compound	space group	functional	remark	formation enthalpy [eV per atom]	experiment
orthorhombic Ca2Pd2Cu	Immm	rev-vdW-DF2	doubtful: it includes the strain energy of another functional's geometry	-0.56	-
tetragonal Ag2SiSn	P4/mmm	r2SCAN+SOC	-	0.36	-
cubic RuSi2	Fm-3m	AM05	-	-0.32	RuSi2 (phase not stated): formation enthalpy = -16 kcal/mol (298 K)
monoclinic Sr2ZnCd3Ge2Si2	C2	SG4	-	-0.30	-
monoclinic Ba4Sr2Te3S3	Cm	hybrid DFT (HSE06)	-	-2.10	-
rhombohedral YInSSe	R3m	DFT (r2SCAN)	-	-1.56	-
hexagonal Nb4B2SnSe	P-6m2	SOGGA	-	-0.69	-
tetragonal Cs3RbSe2	P-4m2	optPBE-vdW	-	-1.16	-
tetragonal YZr2Ni	P4mm	SCAN	-	-0.18	-
orthorhombic FeCo3B2	Fmm2	SCAN	doubtful: it includes the strain energy of another functional's geometry	-0.26	-
monoclinic Re5S6Se4	Cm	HSE06+D3(BJ)	doubtful: it includes the strain energy of another functional's geometry	-0.39	-
rhombohedral ZrSn2S6	R-3	optB88-vdW	doubtful: it includes the strain energy of another functional's geometry	-0.87	-
CsCuC2	P4/mmm	DFT (PBEsol)	-	0.37	-
trigonal Ga2AlAsSb2	P3m1	hybrid DFT (HSE06)	doubtful: it includes the strain energy of another functional's geometry	-0.31	-
AgGaSSe	I212121	SevenNet-0 (machine-learned potential)	-	-0.48	-
monoclinic HfZrV10	C2/m	optB88-vdW	doubtful: it includes the strain energy of another functional's geometry	0.11	-